DFT results

compound; space group; case; functional; remark; result
β-silicon nitride; -; magnesium at the silicon position neighboring oxygen at the nitrogen position, charge 0, spin 1/2, on the N site with 3 Si at a mean 1.74 Å, about C1 symmetry, nucleus: N with 2 Si at 1.74 Å and 1 Mg at 2.00 Å, with the most spin; DD-PBE0 on HSE06 geometries; -; "¹⁴N isotropic hyperfine coupling constant 23.1 MHz; b(¹⁴N) in A∥ = a + 2b 36.0 MHz; ¹⁴N nuclear quadrupole coupling constant 4.89 MHz; integrated spin magnetization in the atom's Voronoi volume 0.740 electrons"
Cu2O(100) (native Cu oxide model, 5.6 bridging OH/nm²) vs. methylated a-SiO2 (SiOCH model, 2.8 Si-CH3/nm² and 1.4 OH/nm²); -; "initial uptake of bis(ethylcyclopentadienyl)ruthenium after the inhibitor bis(dimethylamino)dimethylsilane (100 Pa; a full layer wherever it stays), P_prec = 10 Pa"; transition-state theory on rev-vdW-DF2//r2SCAN+rVV10 (no better than guessing on published processes); "this method missed its lab check on sticking probabilities; first steps on ideal surfaces, not a film's selectivity; one patch of a glass that a learned potential made; the slab may have a lower form; this approach missed its lab check on selectivity; uptake on SiOCH may be too high; uptake on oxidised Cu is rough"; "log10 of the uptake rate ratio, surface-oxidized Cu versus SiOCH, 150 °C 15.9; log10 of the uptake rate ratio, surface-oxidized Cu versus SiOCH, 250 °C 12.0; log10 of the uptake rate ratio, surface-oxidized Cu versus SiOCH, 350 °C 9.5"
amorphous ternary oxide containing gallium and zinc in a mole ratio of 5 to 1; -; "O atom (of a hydroxyl; neighbours Ga at 1.90 Å (which has 4 O), Ga at 1.93 Å (5 O); H at 0.996 Å; 1.0 Å from the defect) at an O vacancy holding two H (charge +2; as one H on metal and a hydroxyl; the missing O was bonded to 2 Ga and 2 Zn; nearest metals Ga at 1.8 Å, Zn at 2.2 Å, Ga at 2.3 Å, Zn at 2.5 Å and Ga at 3.2 Å)"; r2SCAN; "such values missed their lab check; a learned potential made the glass; the sign means little, as η is near 1"; "nuclear quadrupole coupling constant C_Q of ¹⁷O 6.29 MHz; EFG asymmetry parameter η 0.84"
amorphous Al2O3 surface bearing 7.2 OH groups per nm²; -; "reaction Mo(C6H6)2 → Mo(C6H6)* + C6H6 at a full inhibitor layer of acetylacetone (enol) (bound by Hacac + OH* → C5H7O2* + H2O; 3.6 per nm²), less one molecule per cell,, 1.11 nm² supercell"; rev-vdW-DF2//r2SCAN+rVV10; "not checked against measurements; a structure isn't fully relaxed; one patch of a glass that a learned potential made; the slab has a lower form"; ΔE_rxn (separated reactants → separated products) 1.96 eV
B-Ta2O5; C2/c; interstitial W; r2SCAN; this charge state isn't settled; Q_Bader(W), q = +4 2.56 e
H-passivated Si(001)-(2×1) with −1.5% biaxial in-plane strain; -; "reaction GeH4(g) + H* → GeH3* + H2(g) (exchange with a surface group; the molecule's Ge atom gives one of its own H atoms to the leaving group, and takes the surface's) at a surface Si atom, 2.29 nm² surface cell"; transition-state theory on HSE06-D3(BJ)//r2SCAN+rVV10; "not checked against measurements; a lower path may exist"; "log10(rate/s⁻¹) per free site from the gas at 1 Torr, 400 °C -9.3; log10(rate/s⁻¹) per free site from the gas at 1 Torr, 600 °C -6.0; log10(rate/s⁻¹) per free site from the gas at 1 Torr, 800 °C -3.8; log10(rate/s⁻¹) per free site from the gas at 1 Torr, 1000 °C -2.3; log10 of the rate constant in s⁻¹ from the adsorbed state at 400 °C -2.2; log10 of the rate constant in s⁻¹ from the adsorbed state at 600 °C 1.4"
tetragonal (P42/nmc) phase of HfO2 doped with Pb on 6.25% of cation sites, with 3.12% of the O sites vacant for charge compensation; -; σ = 0, single SQS configuration, Hf30Pb2O62; HSE06; "not checked against measurements; the tetragonal cell is distorted, and is tetragonal only on average"; mean electronic dielectric constant 4.49
the gas-phase dissociative ionization e⁻ + Ta(NtBu)(NMe2) → Ta(NMe2) + NtBu⁺ (rearranged) + 2 e⁻; -; -; r2SCAN-D4//ωB97X-D3(BJ); not checked against measurements; E_th (thermochemical, 0 K) 11.66 eV
bare Mo(110); -; "MoCl5 adsorbed on a full inhibitor layer of tris(dimethylamino)(methyl)silane (bound by SiMe(NMe2)3 → SiC5H15N2* + C2H6N*; 1.3 per nm²), less one molecule per cell,, 1.54 nm² cell"; r2SCAN+rVV10; -; "shortest chlorine–molybdenum distance, from the molecule to the surface 2.48 Å; shortest Mo_mol···Mo_surf contact 2.60 Å; Mo height of the precursor above the pristine layer's top heavy atom -1.6 Å; net Bader charge of the adsorbed molecule -2.06 e"
InAs (F-43m) with Ge on 6.25% of the In sites (1.1×10²¹ cm⁻³); -; periodic array of neutral dopants, at the undoped r2SCAN+rVV10 lattice; r2SCAN; not checked against measurements; SOC-induced change in E_F − E_CBM (undoped host, rigid-band approximation, same electron concentration) -0.004 eV
clean monoclinic HfO2(-111) slab; -; "C atom (bonded to 2 H and 2 C; one of 2 alike) of intact adsorbed Ru(EtCp)2, θ = 0.76 nm⁻²"; r2SCAN ΔSCF on r2SCAN+rVV10 geometries; its lab check passed, but had no case like this; C 1s BE (vs. E_vac of the adsorbate-free surface, one-point calibration to experiment) 290.42 eV
SiFI* -> SiI* + F* on IrSi(011) with Si termination, in the b < a < c setting; -; -; rev-vdW-DF2; -; "r(F···Si) of the scissile bond in the transition structure 2.12 Å; transition-state imaginary-mode wavenumber with immobile slab atoms, sign dropped 101 cm-1; Bader charge on the adsorbate in the transition state (net) 0.16 e; ZPE correction to E_a,fwd -0.02 eV"